DFT results

At the HSE06 ΔSCF on r2SCAN geometries level, a metal with a share of the trapped electrons at interstitial H (charge -1; with two electrons trapped on metals) in amorphous In-Zn oxide (In:Zn = 2:1) (remark: not checked against measurements; a learned potential made the glass; most sites may ionize in a larger cell; some sites aren't minima in HSE06; most sites include a lasting rearrangement of the glass; most sites are probably less stable than at charge +1) shows an In 3d ΔBE spread (1σ over the 49 selected sites that are In) of 0.33 eV.
At the HSE06 ΔSCF on r2SCAN geometries level, the nearest metal to an H on metal at an O vacancy holding one H (charge -1; with two electrons trapped on metals) in a-InGaO (In:Ga = 2:1) (remark: not checked against measurements; a learned potential made the glass; most sites may ionize in a larger cell; some sites include a lasting rearrangement of the glass; most sites are probably less stable than at charge +1) shows an In 3d ΔBE spread (1σ over the 8 selected sites that are In) of 0.37 eV.